{"formula": "CaNi₄Ge₆", "sg": "I4̄2m", "case": "(001)-oriented surface, 8.7 Å film", "xc": "r2SCAN+rVV10", "γ_surf [J/m²]": 0.90}
{"formula": "Co₂PtNi", "sg": "I4/mmm", "case": "(100)-oriented surface, 3.6 Å film", "xc": "PET-OMat-S (machine-learned potential)", "γ_surf [J/m²]": 2.22}
{"formula": "TaNb₂Mo₃", "sg": "Pmma", "case": "(100)-oriented surface, 9.1 Å film", "xc": "SevenNet-0 (machine-learned potential)", "γ_surf [J/m²]": 2.38}
{"formula": "Ti₃Nb₃Ge₂Si", "sg": "P6̄2m", "case": "(101̄0)-oriented surface, 11.8 Å film", "xc": "HSE06", "remark": "doubtful: it includes the strain energy of another functional's geometry", "γ_surf [J/m²]": 2.41}
{"formula": "HfZrGa₂", "sg": "I4₁md", "case": "(110)-oriented surface, 5.4 Å film", "xc": "LDA", "remark": "doubtful: it includes the strain energy of another functional's geometry", "γ_surf [J/m²]": 1.83}
{"formula": "TiCuSb", "sg": "I4/mmm", "case": "(100) surface, 11.6 Å film", "xc": "PBEsol", "γ_surf [J/m²]": 1.38}
{"formula": "V2Ru", "sg": "Cmcm", "case": "(001) surface, 10.5 Å film", "xc": "SevenNet-0 (machine-learned potential)", "γ_surf [J/m²]": 2.28}
{"formula": "YB₂C", "sg": "Pbam", "case": "(100)-oriented surface, 13.4 Å film", "xc": "LDA", "remark": "doubtful: it includes the strain energy of another functional's geometry", "γ_surf [J/m²]": 2.72}
{"formula": "Sr₂NiCu", "sg": "P6₃/mmc", "case": "(101̄0)-oriented surface, 7.2 Å film", "xc": "PBEsol", "γ_surf [J/m²]": 0.85}
{"formula": "NbV2W3Mo6", "sg": "Cmmm", "case": "(010) surface, 4.7 Å film", "xc": "r2SCAN", "γ_surf [J/m²]": 3.77}
{"formula": "SrLaGa₂", "sg": "P2₁/m", "case": "(010)-oriented surface, 6.5 Å film", "xc": "r2SCAN", "γ_surf [J/m²]": 0.84}
{"formula": "PuOs2Si2", "sg": "I4/mmm", "case": "(100) surface, 8.2 Å film", "xc": "MACE-MPA-0 (machine-learned potential)", "γ_surf [J/m²]": 2.14}